Simulation summary

r2SCAN meta-GGA predicts that Mg₂AsN₃ [Cmc2₁] has a phonon free energy Fph(50 K) of 82 meV/atom, a phonon free energy Fph(100 K) of 81 meV/atom, a phonon free energy Fph(200 K) of 76 meV/atom, a phonon free energy Fph(298 K) of 64 meV/atom, a phonon free energy Fph(600 K) of -4 meV/atom and a phonon free energy Fph(1000 K) of -149 meV/atom. r2SCAN meta-GGA predicts that YAG (Y₃Al₅O₁₂) [Ia3̄d] (at 600 K) has a 50% thermal conductivity accumulation frequency of 66 1/cm and a 90% thermal conductivity accumulation frequency of 195 1/cm. r²SCAN+rVV10 gives FeSb₂Se₄ [C2/m] an upper limit of the phonon spectrum of 241 1/cm, a highest zone-centre LO frequency of 241 1/cm, a centroid of the phonon DOS of 122 1/cm, a TD derived from the average phonon frequency of 233 K, a maximum phonon gap width Δω_max of 0 1/cm and a ZPVE of 22.6 meV/atom. r²SCAN+rVV10 and r²SCAN gives BaSrMgSbAs [Cmc21] a frequency of the strongest Raman-active phonon of 124 1/cm, a strongest Raman peak area as % of total spectral area of 21, a scattering efficiency of the most intense Raman band of 900 ×10⁻⁹ per cm per sr, a sum of the scattering efficiencies of all Raman lines of 4200 ×10⁻⁹ per cm per sr and an average electronic dielectric constant of 8.41.